compound  functional  remark  result
ScCu2Ga on top of AlN(000-1)  r2SCAN  -  interface energy 1.25 J/m²
MoSi2(001) deposited on AlSb(110)  r²SCAN+rVV10 with HSE06 band edges  this method failed a lab check: a barrier's change between two metals on one substrate  electron barrier 1.18 eV; hole barrier 0.37 eV
P3221 SiO2(01-11) on Pmc21 ScAlN2(110) [wurtzite (10-10)]  r²SCAN+rVV10 with HSE06 band edges  -  valence offset (film less substrate) -3.34 eV; conduction offset (film less substrate) 0.31 eV
Bi2TeO5(100)/Rb2Se(110)  r²SCAN+rVV10  -  work of separation 0.39 J/m²; shortest distance across 2.86 Å; interface dipole 0.83 eV